Calculated properties

LiTlCdO3 (P21/m, No. 11); r2SCAN meta-GGA; number of 6s electrons per thallium atom in filled states 0.8; band center ε_6s − E_VBM of occupied Tl states -5.06 eV; number of 6p electrons per thallium atom in filled states 0.8; band center ε_6p − E_VBM of occupied Tl states -2.93 eV; number of 4d electrons per cadmium atom in filled states 9.9; band center ε_4d − E_VBM of occupied Cd states -6.57 eV
M'-type EuTaO4; r2SCAN meta-GGA; atomic volume 12.7 Å3/atom
RaGa2SiS6 (P1, No. 1); r2SCAN meta-GGA; atomic volume 23.8 Å3/atom
tetragonal SrCrO3; r2SCAN+U; avg. Bader vol. (Sr) 14.7 Å³; avg. Bader vol. (Cr) 6.6 Å³; avg. Bader vol. (O) 11.4 Å³
HfW2O8 (P-3m1); r2SCAN+rVV10 shifted to the HSE06 gap; E_onset (direct absorption, α = 1/μm) 5.37 eV; computed onset–gap separation (E_onset − E_gap) 0.07 eV; E_onset (direct absorption, α = 10/μm) 5.79 eV; absorption coefficient at 589 nm from direct transitions 0.00 per μm; ideal PCE at 0.5 μm absorber thickness (direct transitions only) 0.0 %
C20H24N4O8 (P-1); r2SCAN+rVV10; heat of formation -0.38 eV/atom
Fr2AmO2F4 (C2/m, No. 12); r2SCAN meta-GGA; local magnetic moment on Am 2.60 Bohr magnetons; local magnetic moment on O -0.17 Bohr magnetons
Na2CaThSe4 (P2/m, No. 10); r2SCAN+rVV10 shifted to the HSE06 gap; n∞ 2.32; ion-clamped dielectric constant 5.37; RI at 589 nm 2.46; zero-frequency electronic birefringence Δn(0) 0.118; birefringence Δn at 589 nm 0.146; E_onset (direct absorption, α = 1/μm) 3.40 eV